Computed values

[optB86b-vdW] Ge3Si (space group P3m1) (remark: without LO-TO splitting): top zone-centre optical mode = 383 cm^-1
[PET-OMat-S (machine-learned potential)] Pd4FePt3 (space group I4/mmm) (remark: without LO-TO splitting): top zone-centre optical mode = 219 cm^-1